Si3Sn (space group P-4m2, #115), +2.25% uniaxial strain along [110] | r²SCAN | softest optical mode frequency at q = 0 (negative if unstable): 108.0 cm⁻¹
tetragonal BTO, at 8 GPa | AM05 | softest optical mode frequency at q = 0 (negative if unstable): -79.42 cm⁻¹
MoSn2 (space group P6222), +1.6% biaxial strain in the (0001) plane | GGA-PBE | softest optical mode frequency at q = 0 (negative if unstable): 69.80 cm⁻¹
Pb2CGe (space group P-4m2) | r²SCAN | softest optical mode frequency at q = 0 (negative if unstable): 48.05 cm⁻¹
fluorite-type CoSi2 (space group Fm-3m), at 3 GPa | GGA-PBEsol | softest optical mode frequency at q = 0 (negative if unstable): 350.8 cm⁻¹
ZrGa2-type Al2Ti | EAM (force field) | softest optical mode frequency at q = 0 (negative if unstable): 201.8 cm⁻¹
MoCrC2 (space group P63/mmc) | PET-OMat-S (machine-learned potential) | softest optical mode frequency at q = 0 (negative if unstable): 136.7 cm⁻¹
HfO4Sn (space group Cmmm, #65) | GGA-PBEsol | softest optical mode frequency at q = 0 (negative if unstable): 118.8 cm⁻¹
vacancy-ordered double perovskite Cs2I6Pd, +2% uniaxial strain along [110] | MACE-MPA-0 (machine-learned potential) | softest optical mode frequency at q = 0 (negative if unstable): 19.46 cm⁻¹
Si2TaZr (space group R-3m, #166), -1% biaxial strain in the (0001) plane | GGA-PBEsol | softest optical mode frequency at q = 0 (negative if unstable): 141.6 cm⁻¹
stannite CuGaS4Zn2, -1.5% uniaxial strain along [001] | GGA-PBEsol | softest optical mode frequency at q = 0 (negative if unstable): 86.43 cm⁻¹
AlN2Y (space group P4/mmm, #123) | GGA-PBE | softest optical mode frequency at q = 0 (negative if unstable): -312.0 cm⁻¹